Crystal & Space group & Case & Functional & Remark & Result \\
\hline
4H-CSi & - & $\mathrm{V_{C}}$-$\mathrm{Ti_{Si}}$ complex, hk pair with h on the C sublattice and k on the Si sublattice, net magnetic moment 1 μB when the charge is +1 and 0 μB when it is 0 & DD-r2SCAN & the spin is unsure; a lower electronic state was found; such values missed their lab check & vertical photoluminescence energy for electron capture at charge +1 1.51 eV; vertical electron photoionization energy of the defect in charge state 0 2.44 eV; vertical transition energy for radiative hole capture, initial charge state 0 1.07 eV; vertical optical ionization energy, hole to the valence band, initial charge state +1 1.99 eV \\
CoAl & Pm-3m & F trapped at a vacancy of Co, F next to 1 Co and 4 Al, including the vacancy's formation, F taken from HF with release of H2, removed Co referred to the pure element & r2SCAN & not checked against measurements; run without spin, though r2SCAN would give the crystal moments & solution energy without ZPE correction 2.48 eV; E$_{sol}$ (with ZPE) 2.40 eV \\
gas-phase reaction SiHMe(OEt)2 + NH3 → SiH(NH2)(OEt)2 + CH4 & - & - & transition-state theory on ωB97M-V//PBE0-D3(BJ) & not checked against measurements; the barrier from the reactants' complex may be much higher & log10 of the rate per molecule in s⁻¹ at a co-reactant partial pressure of 100 Pa and 200 °C -20.6; log10 of the rate per molecule in s⁻¹ at a co-reactant partial pressure of 100 Pa and 300 °C -16.8; log10 of the rate per molecule in s⁻¹ at a co-reactant partial pressure of 100 Pa and 400 °C -14.0 \\
gas-phase dissociation Te(SiMe3)F → Te(SiMe3) + F & - & - & B2GP-PLYP-D3(BJ)//ωB97X-D3(BJ) & not checked against measurements & BDE at 0 K 3.36 eV \\
AlHI2 adsorbed on Al/Ir-terminated IrAl(110) & - & - & rev-vdW-DF2 & this method missed its lab check on binding energies; a bond is so stretched that an adsorbate may be little more than its pieces; some starts fell apart, so it may be short-lived & harmonic ΔG$_{ads}$ at 200 °C, 10 Pa -1.95 eV; harmonic ΔG$_{ads}$ at 300 °C, 10 Pa -1.68 eV; harmonic ΔG$_{ads}$ at 400 °C, 10 Pa -1.42 eV \\
the aqueous equilibrium [Mn(NH3)3(H2O)3]²⁺ + NH3 ⇌ [Mn(NH3)4(H2O)2]²⁺ + H2O & - & - & LC-ωPBE-D3(BJ)/SMD//B3LYP-D4 with no outer waters & the same calculation in ωB97M-V/SMD missed its lab check; the method's mean absolute error on like measurements is 8.8 log units & lg K for complex formation at 25 °C 3.2 \\
AlN(10-10), with one NH2 on each top Al and one H on each top N & - & band of the symmetric N-H stretch of weakly hydrogen-bonded NH2 bonded to Al (4 modes per cell) at the reacting site before the step N-H* + Hf(NMe2)4 → N-Hf(NMe2)3* + HNMe2, 0.9 nm² cell & r2SCAN+rVV10 & - & mean internuclear distance r of the bonds taking part in the stretch 1.015 angstrom; bond-projected interatomic force constant in Cartesian coordinates 40.4 eV/Å²; H···N hydrogen bond distance 2.23 angstrom \\
amorphous Ga-Zn-O with Ga:Zn = 1:1 & - & O atom (bonded to 1 Ga and 2 Zn; 3.17 Å from the defect) at an O vacancy (charge 0; the missing O was bonded to 1 Ga and 2 Zn; nearest metals Ga at 1.4 Å, Zn at 1.6 Å, Zn at 2.2 Å, Ga at 3.1 Å and Ga at 3.5 Å) & HSE06 on r2SCAN geometries & such values missed their lab check; a learned potential made the glass & ¹⁷O quadrupole coupling C_Q (eQV_zz/h) 4.42 MHz \\
monoclinic ZrO$_2$(-111), hydroxylated (4.5 bridging OH per nm²) & - & reaction [C4H11O3P]* + Ru(tmm)(CO)3 → [C4H11O3P]Ru(tmm)(CO)2* + CO (Ru(tmm)(CO)3 = tricarbonyl(trimethylenemethane)ruthenium) at a full inhibitor layer of butylphosphonic acid (bound by BuPO3H2 + OH* → PC4H10O3* + H2O; 4.5 per nm²), less one molecule per cell,, simulation cell cross-section 1.33 nm² & ωB97M-V//r2SCAN+rVV10 & not checked against measurements; from a constrained structure, not a true saddle; the reference layer relaxed to a lower form & E$_{TS}$ relative to the separated reactants 1.72 eV; activation energy from the adsorbed state 2.38 eV \\
RhCl(CO)$_2$ on Cl/Rh(111) at an Cl precoverage of 6.0 atoms/nm² & - & cell cross-section 1.01 nm^2 & rev-vdW-DF2 & an adsorbed state may be short-lived & net Bader charge of the adsorbate -0.33 e; Δφ on adsorption 0.85 eV; highest adsorbate normal-mode frequency (harmonic approximation) 1843 cm^-1 \\
a-Si$_3$N$_4$ with 4.3 NH$_2$/nm² and 4.3 NH/nm² & - & reaction [C2H3O2]* + Mo(CO)6 → [C2H3O2]Mo(CO)5* + CO at a full inhibitor layer of acetic acid (bound by AcOH + NH2* → C2H3O2* + NH3; 4.3 per nm²), less one molecule per cell,, 1.16 nm² supercell, gas pressure 10 Pa & transition-state theory on ωB97M-V//r2SCAN+rVV10 & not checked against measurements; its edge-sharing tetrahedra may be unusually reactive; one patch of a glass that a learned potential made; the slab has a lower form; with estimated vibrations & Arrhenius activation energy of the surface reaction starting from the adsorbed state at 250 °C 1.21 eV; common logarithm of the forward reaction rate coefficient (per second, from the adsorbed state) at 250 °C 1.2; lg(k$_{rev}$/s⁻¹), T = 250 °C 6.4; log10 of the reaction probability at 250 °C -9.9 \\
gaseous Hf(tBu)(OMe)3 & - & name: (tert-butyl)trimethoxohafnium & r2SCAN-D4//ωB97X-D3(BJ) & not checked against measurements & VIE 7.49 eV; adiabatic ionization potential 6.70 eV \\
Cl-loss channel forming AlHCl⁻ in DEA to gaseous AlHCl$_2$ & - & - & r2SCAN-D4//ωB97X-D3(BJ) & not checked against measurements & 0 K thermochemical threshold energy 3.58 eV \\
amorphous SiO$_2$ slab bearing 1.4 free OH groups per square nanometer & - & one impact of a neutral 25 eV H atom, incident along the normal, aimed at a point 0.1 Å from the highest Si atom, on a line that passes 1.28 Å from O at the top and 1.96 Å from H 0.1 Å above the top, slab at 0 K & r2SCAN molecular dynamics & the pseudopotentials make the closest collision's repulsion too low; one trajectory, not a mean; a learned potential made the glass & final kinetic energy E$_k$ of the atoms left behind after a 80 fs simulation 1.56 eV; ΔPE at the last time step (80 fs) 1.44 eV; energy transferred to the surrounding solid, modelled by damping, over the full 80 fs trajectory 0.02 eV \\
clean Si(111)-2×2 with adatoms & - & gain peak (mostly the scissor of BH2 bonded to Si) in the infrared difference spectrum (after less before, reacting groups only, field normal to the surface, 20 cm-1 line width) of the step BH3(g) → BH2* + H* (at an adatom and the nearest rest atom (bare Si and bare Si)), supercell cross-section 1.5 nm² & r2SCAN+rVV10 & the product may have lower forms & vibrational frequency in the harmonic approximation 1126 cm^-1 \\
freestanding (-101)-oriented monoclinic Hf$_{0.5}$Zr$_{0.5}$O$_2$ (P21/c) thin film with a thickness of 12 cation layers & - & clean surfaces, Hf and Zr occupying alternate lattice planes & r2SCAN+rVV10 & not checked against measurements & average bond distance in metal layer 1 counting inward from the surface (mean of top and bottom) 2.064 angstrom; average bond distance in metal layer 2 counting inward from the surface (mean of top and bottom) 2.131 angstrom; average bond distance in metal layer 3 counting inward from the surface (mean of top and bottom) 2.139 angstrom; average bond distance in metal layer 4 counting inward from the surface (mean of top and bottom) 2.135 angstrom; average bond distance in metal layer 5 counting inward from the surface (mean of top and bottom) 2.135 angstrom; average bond distance in metal layer 6 counting inward from the surface (mean of top and bottom) 2.135 angstrom \\
bare W(110) & - & reaction MoCl5 → MoCl4* + Cl* at a full inhibitor layer of methanesulfonic acid (bound by MeSO3H → CH3SO3* + ½ H2; 6.1 per nm²), less one molecule per cell,, 1.48 nm² cell & r2SCAN+rVV10 & not checked against measurements; the inhibitors move aside, over an unknown barrier & ΔE$_{rxn}$ (separated reactants → adsorbed products) -2.10 eV \\
Cu(110) + 16.7 N/nm² (adsorbed on the bare surface) & - & 0.72 nm^2 surface supercell & rev-vdW-DF2//r2SCAN+rVV10 & a rebuilt layer, which a real surface needn't reach; r2SCAN+rVV10 missed its lab check on level shifts; the slab may be too thin & E$_{vac}$ − E$_F$ 5.41 eV; work-function difference, modified minus unmodified surface 0.68 eV \\
bare Ir(111) slab & - & Cl atom (in Cl3Si; bonded to Si, and to Ir of the surface) of reacted SiCl4 (split into Cl3Si (on Ir) and Cl (on Ir)), coverage = 0.98/nm2 & r2SCAN on r2SCAN+rVV10 geometries & other products may be lower & Cl Bader charge (ground state) -0.62 e; net Bader charge of the core-ionized chlorine atom, core-hole charge included -0.06 e; increase in the adsorbate's Bader electron population with the core hole (an overestimate of the charge transfer) 0.69 \\
the gas-phase dissociative electron attachment e⁻ + TaCl4(OCH2CF3) → TaCl3(OCH2CF3)⁻ + Cl & - & - & ωB97M-V//ωB97X-D3(BJ) & not checked against measurements; far from the other functionals; spin-contaminated & 0 K thermochemical threshold energy 1.84 eV \\
polar orthorhombic (Pca21) Hf0.5Zr0.5O2 with Al on 12.5% of the cation sites, Si on 6.25% of the cation sites and compensating vacancies on 3.12% of the O sites & - & stress-free, one quasi-random Hf13Zr13Al4Si2O62 cell & PBEsol & not checked against measurements; uncertain, as one strain is very soft & polycrystalline bulk modulus in the Hill approximation 136 GPa; shear modulus (Voigt–Reuss–Hill average) 53 GPa \\
gas-phase dissociative electron attachment e⁻ + AlMeCl2 → AlMeCl + Cl⁻ & - & - & PBE0-D3(BJ)//ωB97X-D3(BJ) & not checked against measurements & 0 K thermochemical threshold energy 1.45 eV \\
5-layer stack of BN in Ab Bc Ab Ba Ab stacking & - & atomic planes listed from the bottom, A/B/C for anions and a/b/c for cations & rev-vdW-DF2 with spin-orbit coupling & not checked against measurements & E$_{CBM}$(M) − E$_{vac}$ (top side) -1.778 eV; layer-resolved CBM weight (layer 1, numbered bottom to top) 2 %; layer-resolved CBM weight (layer 2, numbered bottom to top) 24 %; layer-resolved CBM weight (layer 3, numbered bottom to top) 33 %; layer-resolved CBM weight (layer 4, numbered bottom to top) 31 %; layer-resolved CBM weight (layer 5, numbered bottom to top) 9 % \\
interstitial O atom in the vicinity of the a-HfO$_2$/a-In$_3$GaZn$_2$O$_8$ interface & - & 1.8 Å into the amorphous In3GaZn2O8 from interface 1, bonded to 1 Hf + 1 O at charge +2, bonded to 1 Hf + 2 Zn at charge -2 & TASK & one site in one model; shallow levels aren't counted; its depth differs with its charge & equilibrium charge state for E$_F$ = E$_{VBM}$ of a-In$_3$GaZn$_2$O$_8$ 0.00 e; stable charge state at the CBM of amorphous In$_3$GaZn$_2$O$_8$ -2 e \\
homogeneous gas reaction in which Co(CO)$_2$(NO) oxidatively adds Si$_2$H$_6$ to afford Co(SiH$_3$)$_2$(CO)$_2$(NO) & - & - & r2SCAN-D4//ωB97X-D3(BJ) & the same calculation in ωB97M-V missed its lab check on activation energies; spin-contaminated & TS enthalpy at 298 K relative to separated reactants (singlet pathway, step 1 of 2) -31.8 kJ mol⁻¹ \\
Cu$_2$O(100) surface bearing 5.6 bridging OH groups per nm², representing the native oxide of copper & - & inhibitor layer of 3-hexyne (bound by hexyne + H* → C6H11*), simulation cell cross-section 1.43 nm² & rev-vdW-DF2//r2SCAN+rVV10 & r2SCAN+rVV10 missed its lab check on layers' densities and losses; this layer may not form & reaction energy per additional molecule on increasing the coverage from 0 to 0.7 nm⁻² -1.53 eV; reaction energy per additional molecule on increasing the coverage from 0.7 to 1.4 nm⁻² -1.64 eV; reaction energy per additional molecule on increasing the coverage from 1.4 to 2.1 nm⁻² -1.61 eV; reaction energy per additional molecule on increasing the coverage from 2.1 to 2.8 nm⁻² -1.52 eV; reaction energy per additional molecule on increasing the coverage from 2.8 to 3.5 nm⁻² -0.50 eV \\
amorphous HfO$_2$ with 6.7×10¹⁴ OH/cm² & - & reaction O-[C3H9Si]* + Hf(NEtMe)4 → O-Hf(NEtMe)3* + [C3H9Si]NEtMe (Hf(NEtMe)4 = tetrakis(ethylmethylamido)hafnium) at a full inhibitor layer of (dimethylamino)trimethylsilane (bound by SiMe3(NMe2) + H* → SiC3H9* + C2H7N; 2.5 per nm²), less one molecule per cell,, 1.19 nm² supercell, gas pressure 10 Pa & transition-state theory on optB88-vdW//r2SCAN+rVV10 & not checked against measurements; crowded by its periodic images; one patch of a glass that a learned potential made; other bonds change too; with estimated vibrations & log10 of the net rate per site in s⁻¹ at 150 °C, ignoring competing reactions -8.3; log10 of the net rate per site in s⁻¹ at 250 °C, ignoring competing reactions -7.5; log10 of the net rate per site in s⁻¹ at 350 °C, ignoring competing reactions -7.7 \\
surface reaction SiH$_3$SiH_ads → SiH$_3$_ads + SiH_ads on Mo$_5$Si$_3$(110), Si termination & - & - & rev-vdW-DF2 & the saddle is mainly another motion than the bond's breaking & stretched Si–Si distance of the dissociating bond in the transition state 3.08 angstrom; imaginary frequency of the transition state (magnitude, rigid slab) 238 cm^-1; net charge on the adsorbate at the saddle point (Bader partitioning) -0.26 e; zero-point energy contribution to the forward activation barrier -0.04 eV \\
Y/Ta co-doped tetragonal Hf$_{0.5}$Zr$_{0.5}$O$_2$ (P42/nmc) with 6.25% Y and 6.25% Ta on the cation sites & - & ε$_{xx}$ = ε$_{yy}$ = -2% referred to the polar phase's (001) plane, this phase's own lowest-energy orientation, one SQS realization, Hf$_{14}$Zr$_{14}$Y$_2$Ta$_2$O$_{64}$ & r2SCAN+rVV10 & not checked against measurements & shortest pseudocubic lattice parameter 4.949 angstrom; b$_{pc}$ (a$_{pc}$ ≤ b$_{pc}$ ≤ c$_{pc}$) 5.150 angstrom; length of the longest pseudocubic cell edge 5.209 angstrom \\
alpha-quartz GeO2 & P3121 & vacancy of Ge, charge -3, spin 1/2, about C1 symmetry, nucleus: O with 2 Ge at 1.74 to 1.75 Å, 2.95 Å from the atom with the most spin & HSE06 & this charge is never the stable one & ¹⁷O A-tensor eigenvalue of smallest magnitude -5.11 MHz; ¹⁷O principal hyperfine coupling constant (middle by magnitude) -5.13 MHz; ¹⁷O principal hyperfine coupling constant (largest in magnitude) -11.3 MHz; core correction A$_{1c}$ to the ¹⁷O Fermi-contact hyperfine coupling 1.33 MHz \\
dissociation of adsorbed CH$_3$CH$_2$CH$_2$CH into adsorbed CH$_3$CH$_2$CH$_2$C and H on the N/Ti-terminated TiN(100) surface & - & - & harmonic transition-state theory on RPBE//rev-vdW-DF2 & - & 200 °C forward rate constant, log10(k/s⁻¹) 2.4; 300 °C forward rate constant, log10(k/s⁻¹) 4.3; 400 °C forward rate constant, log10(k/s⁻¹) 5.6; log10 of the backward rate constant in site⁻¹ s⁻¹ at 300 °C and unit coverages 9.3 \\
gas-phase dissociative electron attachment e⁻ + SiH2(OSiMe3) → SiH2 + OSiMe3⁻ & - & - & B2GP-PLYP-D3(BJ)//ωB97X-D3(BJ) & not checked against measurements & 0 K thermochemical threshold energy 1.68 eV \\